Calculated properties

Q: What does optB88-vdW//r2SCAN+rVV10 give for the reaction O-H* + HfCpCl3 → O-HfCl3* + CpH (HfCpCl3 = trichloro(cyclopentadienyl)hafnium) at a full inhibitor layer of aniline (bound by aniline + OH* → C6H6N* + H2O; 4.2 per nm²), less one molecule per cell, on amorphous HfO₂ surface with an OH density of 6.7 nm⁻² (1.19 nm² surface unit cell) (remark: not checked against measurements; one patch of a glass that a learned potential made)?
A: The transition-state energy (relative to the separated reactants) is 0.49 eV, the activation barrier (from the adsorbed state) is 1.45 eV, the shift of the transition-state energy by the inhibitor (inhibited less uninhibited surface, each at its best site) is 1.66 eV, the reaction energy (from the separated reactants to the adsorbed products) is -0.11 eV and the reaction energy (from the separated reactants to the separated products) is 0.31 eV.